Computed values

- regular Si-Si bond with added 2 F near the interface of SiO2 on relaxed Si0.25Ge0.75(001), 0.7 Å from interface 2 on the Si0.25Ge0.75 side: HISS (remark: one site in one model; one charge is only metastable; the same calculation in HSE06 missed its lab check) E(+2/0) − EV, with EV of Si0.25Ge0.75 -0.76 eV